DFT results

r²SCAN gives rhombohedral ordered Hf$_{0.5}$Zr$_{0.5}$S$_{2}$ (R$\bar{3}$m) a density of 5.687 g cm⁻³, a mean distance to the closest neighbouring atom of 2.550 Å, an a of 4.698 Å, a unit-cell parameter c of 18.24 Å and an average S-site bond length (4 nearest neighbors) of 2.705 Å.